ZnSe (F-43m) with a substitutional nitrogen concentration of 1.4×10²¹ cm⁻³ (6.25% of the selenium sublattice), periodic arrangement of neutral dopant atoms, cell size and shape as in the undoped r2SCAN bulk; r²SCAN (remark: not checked against measurements); spin-orbit-induced change in the band-filling energy Ev − EF of the undoped host at equivalent rigid-band hole doping 0.102 eV
heavily iodine-doped In₂O₃ (Ia-3) with 4.17% oxygen-site substitution (1.9×10²¹ cm⁻³), periodic arrangement of neutral dopant atoms, cell size and shape as in the undoped r2SCAN bulk; r²SCAN (remark: not checked against measurements); SOC correction to EF − EC in a rigid-band model of the pristine host at equal electron density -0.002 eV
1.4×10²¹ cm⁻³ Cd-doped InAlP₂ (P-4m2 host, Al-site dopant fraction 12.5%), long-range-ordered alloy, regularly spaced neutral dopants, constrained to the pristine r2SCAN cell; r²SCAN (remark: not checked against measurements); spin-orbit-induced change in the band-filling energy Ev − EF of the undoped host at equivalent rigid-band hole doping 0.026 eV
AlP (F-43m) with a substitutional silicon concentration of 1.5×10²¹ cm⁻³ (6.25% of the aluminum sublattice), periodic arrangement of neutral dopant atoms, cell size and shape as in the undoped r2SCAN bulk; r²SCAN (remark: not checked against measurements); SOC correction to EF − EC in a rigid-band model of the pristine host at equal electron density 0.000 eV